r2SCAN gives an O atom (bonded to 2 In, 1 Ga and 1 Zn; 2.71 Å from the defect) at an O vacancy (charge 0; the missing O was bonded to 2 In and 1 Ga; nearest metals In at 1.9 Å, In at 1.9 Å, Ga at 3.0 Å, In at 3.1 Å and Ga at 3.5 Å) in amorphous InGaZnO4 (a-InGaZnO4) (remark: not checked against measurements; a learned potential made the glass; with the core hole its sign may differ) an initial-state ΔBE(O 1s) vs. the O mean in the defect-free film of -0.32 eV and an initial-state oxygen 1s core-electron binding energy minus that of the same atom without the defect of -0.03 eV. transition-state theory on ωB97M-V//r2SCAN+rVV10 predicts that the reaction WF6 → WF5* + F* at a full inhibitor layer of (dimethylamino)trimethylsilane (bound by SiMe3(NMe2) + H* → SiC3H9* + C2H7N; 2.8 per nm²), less one molecule per cell, on a-SiO2 with an OH site density of 4.1 sites/nm² (lateral cell area 1.45 nm², under 10 Pa of gas) (remark: not checked against measurements; an unconfirmed saddle; one patch of a glass that a learned potential made; the product can fall back, so it assumes a further step that takes 1 s; the slab has a lower form; with estimated vibrations) has a log₁₀ of the net reaction rate per surface site (s⁻¹) at 250 °C, side reactions ignored of -7.8, a log₁₀ of the net reaction rate per surface site (s⁻¹) at 400 °C, side reactions ignored of -9.2 and a log₁₀ of the net reaction rate per surface site (s⁻¹) at 550 °C, side reactions ignored of -10.1.